First-principles data

Task: estimate the optB88-vdW//rev-vdW-DF2 result for the reaction MoCp2* → Mo(cyclo[CCHCHCHCH])(Cp)* + H* on Si-terminated hexagonal MoSi2(10-11) (remark: the same calculation in rev-vdW-DF2 missed its lab check; the surface itself rearranges; a lower path, on which other bonds change too, may exist; a much lower path may exist).
Answer: activation barrier from the adsorbed reactant 1.57 eV

Task: estimate the RPBE//rev-vdW-DF2 result for MoOCl₃* → MoCl₃* + O* on the Si-terminated Mo₅Si₃(110) surface (remark: a bond is so stretched that an adsorbate may be little more than its pieces; the barrier may be far too high, as the path may not begin at the reactant's lowest pose).
Answer: activation barrier from the adsorbed reactant 0.71 eV

Q: What does rev-vdW-DF2 give for the surface reaction Si₂H₆_ad → SiH₃SiH₂_ad + H_ad on Si-terminated NiSi₂(111) in the presence of 15.6 coadsorbed Ni per nm² (in-plane cell area 1.15 nm²) (remark: this method missed its lab check on clean surfaces' barriers; the surface itself rearranges; an adsorbate has partly split)?
A: The activation barrier from the adsorbed reactant is 0.56 eV.

Q: What does RPBE//rev-vdW-DF2 give for the reaction Ru(C2H5)Cp(CO)2* → RuCp(CO)2* + C2H5* on Ru(10-15) precovered with 8.9 CO per nm² (in-plane cell area 1.69 nm²) (remark: the barrier may be far too high, as the path may not begin at the reactant's lowest pose; the reactant is unbound in this method, so this means little)?
A: The activation barrier from the adsorbed reactant is 0.75 eV.

Q: What does rev-vdW-DF2 give for the reaction Ni(tmeda)Cl2* → Ni(CH3N(CH3)CH2CHN(CH3)CH3)Cl2* + H* on Ni/Si-terminated NiSi(010) (axes b < a < c) (tmeda: tetramethylethylenediamine) (remark: this method missed its lab check; the surface itself rearranges; the path may rise further; a lower path, on which other bonds change too, may exist; it probably has a faster way to split; only an estimate, as no saddle converged; further bonds break past the saddle)?
A: The activation barrier from the adsorbed reactant is 1.40 eV and the energy of the transition state relative to the gas-phase reactant is -1.57 eV.

Q: What does optB88-vdW//rev-vdW-DF2 give for the reaction CH3CH2CHC* → CH3CHCHC* + H* on Pt(111) (remark: the same calculation in rev-vdW-DF2 missed its lab check)?
A: The activation barrier from the adsorbed reactant is 0.86 eV.

Task: estimate the optB88-vdW//rev-vdW-DF2 result for CO₂ dissociation to CO + O on Rh(211) with 9.4 preadsorbed CO per nm² (in-plane cell area 1.07 nm²) (remark: the same calculation in rev-vdW-DF2 missed its lab check on clean surfaces' barriers).
Answer: activation barrier from the adsorbed reactant 1.40 eV, reverse activation barrier from the separately adsorbed products 0.90 eV and energy of the transition state relative to the gas-phase reactant 1.17 eV

Task: estimate the optB88-vdW//rev-vdW-DF2 result for Ti(CH₃)Cl₃* → TiCl₃* + CH₃* on Al-terminated Al₃Ti(110) with 17.1 preadsorbed Al atoms/nm² (in-plane cell area 1.4 nm²) (remark: the same calculation in rev-vdW-DF2 missed its lab check on clean surfaces' barriers; the path may rise further; only an estimate, as no saddle converged).
Answer: activation barrier from the adsorbed reactant 0.15 eV and energy of the transition state relative to the gas-phase reactant -0.44 eV